First-principles data

compound; space group; system; functional; result
monoclinic Br1 Cl3 Ga1 Na1; Cm, no. 8; under uniaxial strain of -2.4% in the [010] direction; GLLB-SC; theoretical band gap E_g 6.6 eV
monoclinic Mg3 O8 Si2 Sn1; C2/m, no. 12; +1% biaxial strain parallel to (100); DFT-HSE06; "longest center-to-vertex distance in the O coordination polyhedron 1.663 Å; strain component in the direction normal to (100) -1.318 %"